{"formula": "manganese cobalt silicide Mn2Co3Si", "sg": "Cmmm, No. 65", "xc": "r2SCAN", "net magnetic moment μ [Bohr magnetons per atom]": 1.52}
{"formula": "Cs2TeO3", "sg": "P321, No. 150", "xc": "HSE06", "net magnetic moment μ [Bohr magnetons per atom]": 0.00}
{"formula": "barium zinc oxide Ba2ZnO3", "sg": "C2/c, No. 15", "xc": "r2SCAN", "net magnetic moment μ [Bohr magnetons per atom]": 0.00}
{"formula": "wurtzite InP", "sg": "P63mc", "xc": "HSE06", "net magnetic moment μ [Bohr magnetons per atom]": 0.00}